Cu2MoO4 (copper molybdenum oxide) in Fddd was studied in hybrid DFT (HSE06), where its calculated least direct gap equals 2.17 eV and its calculated band gap with spin-orbit coupling equals 2.03 eV.
The 121Sb Mössbauer spectrum of La6Ag5Sb in Immm was studied in DFT (r2SCAN), where its isomer shift against InSb (Sb) equals 1.07 mm/s, its quadrupole coupling (Sb) equals 0.81 mm/s, its field gradient Vzz (Sb) equals -1.85 ×10²¹ V/m² and its field gradient's asymmetry (Sb) equals 0.11.